a single Ga adatom on monolayer 1T-PtSe2 was studied in GGA-PBEsol (remark: the same calculation in r2SCAN+rVV10 missed its lab check on barriers), where its hopping diffusion barrier in the easiest direction equals 0.286 eV. Within r²SCAN with HSE06 band edges, an Ir substitutional on Li in rhombohedral LN (space group R3c) (remark: spin-orbit coupling matters here, and is left out; less sure for a partly filled d or f shell; an unsure finite-size correction; the carriers may be the host's own; a charge may not be stable; the host's gap is unsure) is found to have a transition level above valence band (+6/+5) of 0.46 eV and a transition level below conduction band (+6/+5) of 4.57 eV.